Calculated properties

r²SCAN+D4 run on CaBe2N2 in I4/mcm, (100) surface, 5.5 Å film finished: specific surface energy = 2.5 J m⁻²
r2SCAN meta-GGA run on Y₄Ga₂O(100) slab in I4/mmm, 6.7 Å thick layer finished: specific surface energy = 1.2 J m⁻²
r²SCAN+D3(BJ)-ATM run on ScIn3S6 in P21/m, (010) surface, 3.8 Å film finished: specific surface energy = 0.3 J m⁻²
MS-B86bl run on HfTiN(001) slab in C2/m, 19.4 Å thick layer (remark: doubtful: it includes the strain energy of another functional's geometry) finished: specific surface energy = 1.8 J m⁻²
DFT (PBEsol) run on RhNiCu₂(010) slab in C2/m, 6.4 Å thick layer finished: specific surface energy = 2.3 J m⁻²
DFT (PBEsol) run on InAl₅As₆(100) slab in C2, 18.3 Å thick layer finished: specific surface energy = 0.8 J m⁻²
HSE06 hybrid DFT run on Ni₂AuSn(101) slab in I4/mmm, 8.8 Å thick layer (remark: doubtful: it includes the strain energy of another functional's geometry) finished: specific surface energy = 1.2 J m⁻²
HISS+SOC run on cubic Rb₃Bi(110) slab in Fm3̄m, 15.8 Å thick layer (remark: doubtful: it includes the strain energy of another functional's geometry) finished: specific surface energy = 0.2 J m⁻²
HSE06 hybrid DFT run on TaIr(100) slab in I4₁/amd, 9.7 Å thick layer (remark: doubtful: it includes the strain energy of another functional's geometry) finished: specific surface energy = 3.3 J m⁻²
DFT (PBEsol) run on Ra₂TlTaO₆(110) slab in Fm3̄m, 6.0 Å thick layer finished: specific surface energy = 1.0 J m⁻²
HISS run on Ba₄AgGe(001) slab in C2/c, 6.2 Å thick layer (remark: doubtful: it includes the strain energy of another functional's geometry) finished: specific surface energy = 0.2 J m⁻²
MACE-MPA-0 (machine-learned potential) run on LaTiO3 in C2/m, (100) surface, 13.1 Å film finished: specific surface energy = 0.4 J m⁻²